Simulation summary

rev-vdW-DF2 gives Ru(CO)2 adsorbed on Ru(0001) precovered with 3.9 N per nm² (1.02 nm² cell) (remark: the search may have missed a lower arrangement of the layer) a shortest bond from adsorbate Ru to surface Ru of 2.61 Å, a longest Ru-C bond length in the adsorbate of 1.90 Å and an internal C-O bond length of the adsorbate of 1.16 Å.